First-principles data

Calculations on monoclinic Pt$_{2}$Ru$_{2}$GeSi$_{3}$ (space group #6) (-1.5% (001) biaxial strain) with r²SCAN yield a mean atomic volume of 14.2 Å³/atom.
With GGA-PBE, we obtain for Ti6AgAu (space group P4/mmm) (P4/mmm order with 33% unlike pairs) an electronic density of states near the Fermi level (within about 0.4 eV) of 1.583 states/eV per atom and an energy per atom referenced to the Fm$\bar{3}$m atomic arrangement of 1.911 meV/atom.
Calculations on SrVOF4 (space group Fdd2) with r²SCAN yield a largest atomic spin magnetic moment of 1.060 μB.
With DFT-LDA, we obtain for orthorhombic ordered Sc$_{0.75}$In$_{0.25}$N (space group #65) (+2% uniaxial deformation along [001]) an electron effective mass m* of 0.30 m_e.
With PET-OMat-S (machine-learned potential), we obtain for trigonal Y$_{2}$NAs (space group #156) a frequency of the lowest Γ-point optical mode (negative values denote imaginary frequencies) of 66.14 1/cm.
Calculations on HfPt2Se6 (space group P-3m1) with vdW-DF (remark: doubtful: it includes the strain energy of another functional's geometry) yield a ΔE$_{f}$ of -0.60 eV/atom.
Calculations on orthorhombic YAlO$_{3}$ (space group #74) (-0.75% uniaxial deformation along [001]) with GGA-PBE yield an electron effective mass m* of 0.79 m_e.
Calculations on PtS2 (space group P63mc) (on the lattice of SnS2) with GLLB-SC yield a calculated E$_{g}$ (direct) of 1.841 eV.